Simulation summary

A neutral Zn antisite on the Cd site (ZnCd) (next to 4 Se) in Cd3 S1 Se4 Zn2 (Cm) (pure-element reservoirs, 30-atom supercell) was studied in r2SCAN+D3(BJ)-ATM (remark: doubtful: it includes the strain energy of another functional's geometry), where its E_form equals -0.2 eV.
Within r2SCAN+rVV10, a 2D sheet of I3 Ru1 (R-3) (thickness 1 layer) is found to have a density of states within about 0.2 eV of the Fermi energy of 1.372 states/eV per atom.
Within DFT (r2SCAN), the (1 0 0) surface of Al3 As3 Ga2 Sb2 (I-4m2) (d_slab = 8.3 Å) is found to have a γ_surf of 0.7 J m⁻².
The neutral Sr vacancy (VSr) in P1 Ru1 Sr1 Zn1 (P4/nmm) (pure-element reservoirs, 32-atom supercell) was studied in DFT (r2SCAN), where its E_form equals 2.6 eV.
Ge1 S3 Sc5 Se2 (C2/m) was studied in DFT (r2SCAN), where its speed of sound (shear waves, polycrystal) equals 3.704 km s⁻¹ and its Debye temperature Θ_D from the average sound velocity equals 443.9 K.
The (0 0 1) surface of C4 Nb1 Zr4 (I4/m) (d_slab = 7.0 Å) was studied in DFT-PBEsol, where its density of states within about 0.2 eV of the Fermi energy equals 0.402 states/eV per atom.
Within r2SCAN+SOC, a neutral Pt antisite on the vanadium site (Pt_V) (site 1 of 4) in Pt1 V15 (Pm-3m) (V-rich limit, 32-atom supercell) is found to have an E_form of 0.7 eV.
Within SevenNet-l3i5 (machine-learned potential), the (0 0 1) surface of trirutile Cr2TeO6 (d_slab = 18.3 Å) is found to have a γ_surf of 1.9 J m⁻².
A neutral Na-on-Zn antisite in NaZnSeH (R-3m) (32-atom cell, from the pure elements) was studied in DFT-PBEsol, where its E_form equals 1.4 eV.
Within PBEsol+DMFT, CoPt3Se8 (R-3m) is found to have a highest long-lived on-site d-electron moment in the paramagnetic (PM) phase of 0.099 μ_B, a largest instantaneous d-shell magnetic moment of 1.321 μ_B and a quasiparticle mass enhancement factor m*/m_b of 1.061.
A Pb atom occupying a Zn lattice site (PbZn) in stannite Cu2ZnSnS4 (1 of 4 replaced) was studied in DFT-PBEsol, where its energy of substitution equals 1.7 eV.
Within HSE12s, Co1 Ni5 S8 (F-43m) is found to have a density of states within about 0.4 eV of the Fermi energy of 0.292 states/eV per atom.